Q: What does DD-r²SCAN give for interstitial iron (Fe_{i}) in 4H-silicon carbide [P63mc] (net spin 3 μB at charge +1 and 2 μB at charge 0, in a metastable form at charge 0) (remark: such values missed their lab check)?
A: The emission width at 0 K (electron capture at charge +1) is 0.33 eV and the emission width at 0 K (hole capture at charge 0) is 0.41 eV.

Q: What does HSE06 on r²SCAN geometries give for an In atom (bonded to 5 O at 2.05 to 2.19 Å) in amorphous InGaZnO4 (defect-free, quenched sample 3) (remark: such values missed their lab check, which had only other elements; a learned potential made the glass; the sign means little, as η is near 1)?
A: The quadrupole coupling C_Q of ¹¹⁵In is 121 MHz.

Task: estimate the LAK on r²SCAN geometries result for an H atom (of a hydroxyl; nearest O at 0.995 and 1.64 Å; its O has Zn at 2.06 Å (which has 5 O), Zn at 2.12 Å (5 O), In at 2.20 Å (5 O)) at interstitial H (charge -1; as a hydroxyl; nearest metals In at 2.5 Å, In at 2.6 Å, Zn at 2.6 Å, Zn at 2.8 Å and In at 2.9 Å) in amorphous phase of In-Ga-Zn-O with 1:1:2 cation stoichiometry (remark: such values missed their lab check, which had only other elements; a learned potential made the glass; metals trap two of the electrons, and in HSE06 such forms are almost never as stable as charge +1).
Answer: quadrupole coupling C_Q of ²H 0.197 MHz and field-gradient asymmetry η 0.06

Task: estimate the ωB97M-V//r²SCAN+rVV10 with a CCSD(T) cluster correction result for the etch step (*Ge)2(*SiH)GeH + H2O(g) + H2O(g) → (*Ge)2(*SiH)Ge(OH) + H2(g) + H2O(g) (H2O replacing H, with a second H2O as the proton's relay) on Si0.5Ge0.5(100)-(2×1), with one H on each dimer atom (1.22 nm² cell) (remark: not checked against measurements; one random arrangement of the alloy).
Answer: co-adsorption energy of both molecules before reaction (negative if bound) -0.64 eV, reaction energy (from the separated reactants to the separated products) 0.10 eV, reaction energy (from the separated reactants to the adsorbed products, before desorption) -0.49 eV and desorption energy of both gaseous products 0.58 eV

Q: What does DFT-HSE06 give for a substitutional erbium impurity at the indium site in zincblende indium arsenide [F$\bar{4}$3m, cubic] (uncharged)?
A: The on-site force constant of Er (in any direction) is 9.4 eV/Å².

Task: estimate the LAK result for oxygen vacancy defect in an amorphous HfO2 capacitor with top and bottom Pt(111) electrodes (2.1 Å from the electrode's outer plane at interface 1, at a site bonded to 2 Hf + 1 Pt, 9.9×10¹³ per cm²) (remark: one site in one model; includes a wider rearrangement of the stack; run without spin; not checked against measurements).
Answer: formation energy at the electrode's Fermi level (against O2 molecules) 2.11 eV and scavenging energy to move this site's O into the electrode (negative if favourable) (between the electrode's inner atoms) 3.08 eV

Q: What does DFT-r2SCAN give for interstitial Al in amorphous TiN (relaxed from the largest voids, mean over sites) (remark: not checked against measurements; a learned potential made the glass; the glass settled further at some sites)?
A: The solution energy (against bulk Al) is 0.51 eV.

Q: What does HSE06 at r²SCAN's lattice give for the vacancy-hydrogen pair (V_{As}–H_{i}) in CuAu-I ordered In0.5Ga0.5As [P-4m2] (In and Ga in alternate (001) planes (the real alloy is mostly random), charge 0, Cs symmetry, local vibrational mode: the 3rd highest of 3, a bend or wag of H across its bond to Ga) (remark: the structure may be metastable in r2SCAN)?
A: The harmonic wavenumber (64-site cell, one k-point) is 527 cm-1.

Q: What does r²SCAN ΔSCF on r²SCAN+rVV10 geometries give for a surface Cu atom (bonded to 9 Cu, and to Zn of the adsorbate; level with the adsorbate-free surface's top heavy atom; one of 3 alike) beside intact adsorbed ZnCl2 on clean Cu(111) (coverage 1.14 per nm²) (remark: its lab check passed, but had no case like this; at best metastable, as a reacted form is lower)?
A: The core-level Cu 2p3/2 binding energy (from the Fermi level, calibrated to one measured line) is 932.71 eV, the core-level Cu 2p3/2 binding-energy shift (relative to the substrate's own line) is -0.09 eV, the initial-state part of the Cu 2p3/2 shift (relative to the substrate's own line) is -0.12 eV and the final-state (screening) part of the Cu 2p3/2 shift (relative to the substrate's own line) is 0.03 eV.

Q: What does HSE06 ΔSCF on r²SCAN+rVV10 geometries give for a C atom (in C12H33HfN4; bonded to 3 H and N; C-N 1.44 Å; one of 3 alike) of reacted Hf(NEtMe)4 (turned into C12H33HfN4 (with H from the slab, on O)) on amorphous SiO2 with 4.1 OH per nm² (coverage 0.69 per nm²) (remark: its lab check passed, but had no case like this; one small patch, and a learned potential made the glass; the surface is metastable, as it has a lower form; other products may be lower)?
A: The core-level C 1s binding energy (from the vacuum level of the adsorbate-free surface, calibrated to one measured line) is 290.04 eV.

Q: What does harmonic transition-state theory on RPBE//rev-vdW-DF2 give for the reaction Al(EtCp)Cl* → AlCl* + (EtCp)* on Al/Ni-terminated NiAl(110) (remark: the saddle has no imaginary mode on a rigid slab)?
A: The log10 of the forward rate constant in s⁻¹ (200 °C) is 5.1, the log10 of the forward rate constant in s⁻¹ (300 °C) is 6.4, the log10 of the forward rate constant in s⁻¹ (400 °C) is 7.2 and the log10 of the backward rate constant in s⁻¹ (300 °C, per site at unit coverages) is 11.1.

Task: estimate the DFT-HSE06 result for tetragonal (P42/nmc) ZrO2 with Cd on 9.38% of the cation sites and compensating vacancies on 4.69% of the O sites (stress-free, one quasi-random Zr29Cd3O61 cell) (remark: the same calculation in r2SCAN+rVV10 missed its lab check; the tetragonal cell is distorted, and is tetragonal only on average).
Answer: mean static permittivity (at fixed strain) 31.7, lowest principal static permittivity (at fixed strain) 25.8, middle principal static permittivity (at fixed strain) 32.8 and highest principal static permittivity (at fixed strain) 36.4

Q: What does RPBE//rev-vdW-DF2 give for the elementary step CH3N(CH2)NH2* + * → CH3N(CH)NH2* + H* on Rh(111) (remark: not checked against measurements)?
A: The reaction energy (each species adsorbed separately) is 0.04 eV.

Task: estimate the DFT-r2SCAN result for the aluminum-sodium pair (Al_{Zn}–Na_{Zn}) in zinc(II) oxide (ZnO) (charge 0).
Answer: Bader charge of O (one atom 1.1 Å from the defect's centre) -1.47 e, Bader charge of O (mean over 2 atoms 2.4 Å from the defect's centre) -1.44 e, Bader charge of O (mean over 2 atoms 2.7 Å from the defect's centre) -1.29 e, Bader charge of Zn (one atom 2.7 Å from the defect's centre) 1.27 e, Bader charge of O (one atom 3.3 Å from the defect's centre) -1.44 e and Bader charge of O (mean over 2 atoms 3.6 Å from the defect's centre) -1.28 e

Task: estimate the PBEsol ΔSCF on r²SCAN+rVV10 geometries result for a surface Hf atom (bonded to 4 O and 2 F; 1.1 Å below the surface's top heavy atom; one of 4 alike) of HfO2(001) (monoclinic, fluorinated, bridging F: 7.6 nm⁻²) (remark: its lab check passed, but had no case like this; one of several forms of this termination; the surface is metastable, as it has a lower form; less sure for a transition metal in a compound).
Answer: core-level Hf 4f7/2 binding-energy shift (relative to the substrate's own line) 0.19 eV

Q: What does DFT-HSE06 give for interstitial Ar in C [Fd-3m] (remark: the carriers may be the host's own; a lower state may be missing; this method missed its lab check)?
A: The highest stable charge is 2 e and the lowest stable charge is 0.00 e.